* Ti3MoC4 (space group I4/mmm): PET-OMat-S (machine-learned potential) shear modulus (Hill average) 186.6 GPa, Young's modulus (Hill average) 457.0 GPa, elastic constant C11 581.9 GPa, elastic constant C12 124.2 GPa, elastic constant C13 128.5 GPa, elastic constant C33 562.1 GPa
* Te2AsPS (space group C2/m): rVV10 shear modulus (Hill average) 22.40 GPa, Young's modulus (Hill average) 56.21 GPa, highest zone-centre vibration of the computed cell 276.9 cm⁻¹, Poisson's ratio (Hill average) 0.254
* Ga2Zn2MgBa (space group P-3m1, No. 164): SevenNet-0 (machine-learned potential) shear modulus (Hill average) 12.21 GPa, Young's modulus (Hill average) 33.24 GPa, elastic constant C11 65.26 GPa, elastic constant C12 37.16 GPa, elastic constant C13 27.65 GPa, elastic constant C33 50.71 GPa
* Pb2AgYS4 (space group P2/m, No. 10): PBEsol shear modulus (Hill average) 26.93 GPa, Young's modulus (Hill average) 71.56 GPa, highest zone-centre vibration of the computed cell 282.3 cm⁻¹, Poisson's ratio (Hill average) 0.329, longitudinal speed of sound in a polycrystal 3.977 km/s, transverse speed of sound in a polycrystal 2.008 km/s
* In2Rh (space group Fm-3m, No. 225): PET-MAD-S 1.6 (machine-learned potential) shear modulus (Hill average) 23.57 GPa, Young's modulus (Hill average) 65.65 GPa, elastic constant C11 141.5 GPa, elastic constant C12 82.51 GPa, elastic constant C44 20.28 GPa, Poisson's ratio (Hill average) 0.393
* Cu4Co3 (space group R3, No. 146): EAM (force field) shear modulus (Hill average) 60.11 GPa, Young's modulus (Hill average) 156.3 GPa, elastic constant C11 235.2 GPa, elastic constant C12 89.75 GPa, elastic constant C13 67.83 GPa, elastic constant C33 253.1 GPa
* Zn4Ni2Sc5Y (space group C2/m, No. 12): MACE-MPA-0 (machine-learned potential) shear modulus (Hill average) 39.99 GPa, Young's modulus (Hill average) 101.6 GPa, highest zone-centre vibration of the computed cell 188.7 cm⁻¹, energy of mixing from Sc3NiZn2 and Y3NiZn2 in the Cmmm structure 12.37 meV/atom, Poisson's ratio (Hill average) 0.270, longitudinal speed of sound in a polycrystal 4.928 km/s
* Bi3Ga2AlCs3H3 (space group R3, No. 146): SevenNet-l3i5 (machine-learned potential) shear modulus (Hill average) 6.58 GPa, Young's modulus (Hill average) 16.55 GPa, highest zone-centre vibration of the computed cell 1572 cm⁻¹, energy of mixing from CsGaBiH and CsAlBiH in the P3m1 structure -0.498 meV/atom, Poisson's ratio (Hill average) 0.257, longitudinal speed of sound in a polycrystal 1.984 km/s
* NbHf2C3 (space group P-3m1, No. 164): SevenNet-l3i5 (machine-learned potential) shear modulus (Hill average) 170.1 GPa, Young's modulus (Hill average) 418.9 GPa, elastic constant C11 474.1 GPa, elastic constant C12 141.2 GPa, elastic constant C13 159.1 GPa, elastic constant C33 472.4 GPa
* Pd8Co (space group I4/mmm, No. 139): PET-OMat-S (machine-learned potential) shear modulus (Hill average) 51.05 GPa, Young's modulus (Hill average) 138.2 GPa, elastic constant C11 246.9 GPa, elastic constant C12 87.67 GPa, elastic constant C13 139.4 GPa, elastic constant C33 193.8 GPa
* ZrTiTa12W2 (space group Fm-3): PET-MAD-S 1.6 (machine-learned potential) shear modulus (Hill average) 66.04 GPa, Young's modulus (Hill average) 174.4 GPa, highest zone-centre vibration of the computed cell 258.2 cm⁻¹, energy of mixing from TiTa6W and ZrTa6W in the Pm-3 structure -10.33 meV/atom, Poisson's ratio (Hill average) 0.321, longitudinal speed of sound in a polycrystal 4.046 km/s
* Pd5Ti2 (space group C2/c, No. 15): MEAM (force field) shear modulus (Hill average) 56.06 GPa, Young's modulus (Hill average) 152.0 GPa, Poisson's ratio (Hill average) 0.356, longitudinal speed of sound in a polycrystal 5.025 km/s, transverse speed of sound in a polycrystal 2.378 km/s, elastic Debye temperature 322.8 K